Computed values

Crystal, Case, Method, Result
the product complex of the gas-phase ligand exchange WHF5 + AlH3 → WH2F4 + AlH2F, singlet, ωB97X-D3(BJ), length of the W–F bond that is cleaved in the reaction 2.13 Å; MBO(W–F) for the bond broken during the reaction 0.33; length of the Al–H bond that is cleaved in the reaction 4.00 Å; MBO(Al–H) for the bond broken during the reaction 0.00; r(W–H) for the bond made in the reaction 1.67 Å; Mayer bond order of the new W–H bond made by the reaction 0.90
the transition state of the gas-phase ligand exchange WOF4 + GeH4 → WH(O)F3 + GeH3F, singlet path, ωB97X-D3(BJ), r_W–F (breaking bond) 2.10 Å; Mayer bond order for the W-F bond being cleaved 0.42; r_Ge–H (breaking bond) 1.83 Å; Mayer bond order for the Ge-H bond being cleaved 0.38; length of the forming W–H bond 1.82 Å; MBO(W···H) for the bond being formed 0.54
post-reaction complex of the ligand exchange W(CH3)2F4 + Al(CH3)3 → W(CH3)3F3 + Al(CH3)2F in the gas phase, spin singlet, ωB97X-D3(BJ), length of the W–F bond that is cleaved in the reaction 2.15 Å; MBO(W–F) for the bond broken during the reaction 0.40; length of the Al–C bond that is cleaved in the reaction 3.39 Å; MBO(Al–C) for the bond broken during the reaction 0.00; r(W–C) for the bond made in the reaction 2.17 Å; Mayer bond order of the new W–C bond made by the reaction 1.13